Calculated properties

OsRuB4 [Pmm2], (001) plane strained biaxially by +2%
functional: PBEsol
lattice constant a: 2.914 angstrom
unit-cell parameter b: 4.742 angstrom
c-axis lattice parameter: 4.010 angstrom
D_calc: 10.03 g/cc
average nearest-neighbor distance: 1.967 angstrom
shortest Ru nearest-neighbour distance: 2.157 angstrom